First-principles data

compound & case & theory & remark & result \\
\hline
cubic LuRh$_{2}$(111) deposited on hexagonal AlTi$_{4}$N$_{3}$(0001) & - & r2SCAN+rVV10 & - & separation work 5.47 J/m^2; shortest film–substrate distance 2.59 Å; contact potential difference 0.35 eV \\
tetragonal V$_{3}$S(110) deposited on cubic KMgH$_{3}$(110) & - & r2SCAN+rVV10 & - & shortest film–substrate distance 1.73 Å; interface dipole potential 0.74 eV \\
hexagonal AuSn(0001) deposited on cubic CuAu$_{3}$(111) & - & r2SCAN+rVV10 & - & separation work 1.83 J/m^2; shortest film–substrate distance 2.51 Å; contact potential difference -0.63 eV \\
HfO$_{2}$(111) (baddeleyite structure)–Rh(001) interface & - & r2SCAN+rVV10 with HSE06 band edges & - & electron injection barrier 2.34 eV \\
Cmcm V2B3(010) on P63/mmc Ti3Al(10-10) & - & r2SCAN+rVV10 & - & separation work 4.90 J/m^2; shortest film–substrate distance 2.34 Å; contact potential difference -0.04 eV \\
cubic MgS(100)/cubic GeTe(100) heterojunction & - & r2SCAN+rVV10 with HSE06 band edges & - & ΔE$_{v}$ (MgS relative to GeTe) -1.90 eV; ΔE$_{c}$ (MgS relative to GeTe) 1.65 eV \\
amorphous Hf$_{0.7}$Ta$_{0.3}$O$_{2.15}$/MoSe$_{2}$ monolayer interface & - & r2SCAN with hybrid band edges & a learned potential made the glass; this method failed its lab check & electron injection barrier 1.272 eV; hole injection barrier 2.693 eV \\
F-43m ZnSe(100) on F-43m GaP(100), fit 2 & - & r2SCAN+rVV10 with dielectric-dependent hybrid r2SCAN band edges & - & ΔE$_{v}$ (ZnSe relative to GaP) -0.31 eV \\
cubic ScPd$_{3}$(100) deposited on monoclinic ZrO$_{2}$(111) & - & r2SCAN+rVV10 & - & shortest film–substrate distance 1.98 Å; interface dipole potential 0.23 eV \\
HfW2 on CdS(0001) & - & r2SCAN & - & interfacial energy γ -0.21 J/m^2 \\
P63/mmc Hf(10-11) on F-43m CdSe(110) & - & r2SCAN+rVV10 & - & shortest film–substrate distance 2.60 Å; interface dipole potential -0.24 eV \\
MgCu2 on ZnO(10-10) & - & r2SCAN & - & interfacial energy γ -2.61 J/m^2 \\
tetragonal CuAlTe$_{2}$(110)/tetragonal CuInSe$_{2}$(110) heterojunction & - & HSE06 & - & ΔE$_{v}$ (CuAlTe$_{2}$ relative to CuInSe$_{2}$) 0.34 eV \\
hexagonal PtSn(10-10) deposited on orthorhombic Sb$_{2}$S$_{3}$(100) & - & r2SCAN+rVV10 & this method failed a lab check: work of separation & separation work 0.45 J/m^2 \\
NiZn–H-terminated diamond(110) interface & - & r2SCAN & - & interfacial energy γ 0.29 J/m^2 \\
C substituting for Si at the C54-TiSi$_{2}$(311)/Si(111) interface & 1.3×10¹⁴ per cm² & r2SCAN & another sort of site lies lower; the contact is strongly strained; a lone dopant may differ; an idealized interface; this method failed its lab check & interface segregation energy E$_{seg}$ with respect to bulk Si -0.80 eV; segregation energy E$_{seg}$ referenced to C54-TiSi$_{2}$ bulk (negative = favors interface) -2.02 eV; impurity energy in bulk C54 TiSi$_{2}$ referenced to bulk Si 1.22 eV \\
rhombohedral LaAlO$_{3}$(0001)/hexagonal K$_{3}$Sb(0001) heterojunction & - & r2SCAN+rVV10 with HSE06 band edges & - & ΔE$_{v}$ (LaAlO$_{3}$ relative to K$_{3}$Sb) -4.05 eV; ΔE$_{c}$ (LaAlO$_{3}$ relative to K$_{3}$Sb) 0.33 eV \\
ZrZn–α-Ga$_{2}$O$_{3}$(0001) interface & - & r2SCAN with HSE06 band edges & this method failed its lab check & electron injection barrier 0.10 eV; hole injection barrier 4.52 eV \\
MnZr in contact with amorphous ZrO$_{2}$ & - & r2SCAN & a learned potential made the glass & work function of the separated electrode 3.515 eV; rigid work of separation 3.627 J/m^2 \\
Pnma IrGe(011) on Pbcn Rh2O3(010) & - & r2SCAN+rVV10 with HSE06 band edges & this method failed a lab check: a barrier's change between two metals on one substrate & electron injection barrier 1.25 eV; hole injection barrier 1.31 eV \\
orthorhombic Cu$_{3}$Al(100) deposited on cubic PbSe(111) & - & r2SCAN+rVV10 & - & shortest film–substrate distance 2.77 Å; interface dipole potential 0.90 eV \\
2D heterostructure WTeSe/WSe$_{2}$ & - & r2SCAN+rVV10 with HSE06 band edges & - & ΔE$_{c}$ (WTeSe relative to WSe$_{2}$) -0.371 eV \\
Li on InAlAs2(001) & - & r2SCAN with HSE06 band edges & this method failed a lab check: a barrier's change between two contacts on one III–V crystal; this method failed a lab check: a barrier's change between two nitrides or other such compounds on Si or Ge & electron injection barrier -0.14 eV; hole injection barrier 1.50 eV \\
Fd-3m PrMg2(100) on I-4 InPS4(100) & - & r2SCAN+rVV10 & - & shortest film–substrate distance 2.46 Å; interface dipole potential -1.52 eV \\
La–BP(110) interface & - & r2SCAN with HSE06 band edges & this method failed a lab check: a barrier's change between two contacts on one III–V crystal; this method failed a lab check: a barrier's change between two nitrides or other such compounds on Si or Ge & electron injection barrier 1.24 eV; hole injection barrier 0.71 eV \\
V–β-Ga$_{2}$O$_{3}$(100) interface & - & r2SCAN with HSE06 band edges & this method failed its lab check & electron injection barrier 0.03 eV; hole injection barrier 4.16 eV \\
cubic LuMg(110) deposited on orthorhombic YAlO$_{3}$(100) & - & r2SCAN+rVV10 & this method failed a lab check: work of separation & separation work 2.39 J/m^2 \\
cubic ZrW$_{2}$(111) deposited on orthorhombic FeAs$_{2}$(001) & - & r2SCAN+rVV10 & this method failed a lab check: work of separation & separation work 4.15 J/m^2 \\
V$_{2}$O$_{5}$(001) (shcherbinaite structure)–Re(0001) interface & - & r2SCAN+rVV10 & the interface didn't stay intact & separation between the metal and substrate slabs 1.31 Å \\
amorphous Zr$_{0.9}$Ti$_{0.1}$O$_{1.22}$N$_{0.52}$/GaN interface & - & r2SCAN & a learned potential made the glass & volumetric mass density of the gate dielectric 5.295 g cm⁻³; insulator's high-frequency relative permittivity ε$_{∞}$ 5.739 \\
SiO$_{2}$(100) (rutile structure)–Mo(110) interface & - & r2SCAN+rVV10 & this method failed a lab check: a work of adhesion's change between two substrates & ideal work of separation (W$_{sep}$) 0.94 J/m^2; W$_{adh}$ (upper limit 2 × metal surface energy) 0.94 J/m^2; contact angle 136 ° \\
Mg$_{2}$SiO$_{4}$(100) (olivine structure)–Ru(0001) interface & - & r2SCAN+rVV10 with HSE06 band edges & - & electron injection barrier 3.54 eV \\